DFT results

AlN (aluminium nitride), Hf at the Al position complexed with Hf at the Al position (Hf_Al–Hf_Al), charge +1, spin 1/2, about Cs symmetry, nucleus: Al with 4 N at 1.87 to 1.91 Å, 3.08 Å from the atom with the most spin / HSE06 hybrid DFT (remark: the isotropic part lacks core polarization) / isotropic ²⁷Al hyperfine coupling a: -7.34 MHz / axial ²⁷Al hyperfine coupling b (A∥ = a + 2b): 3.90 MHz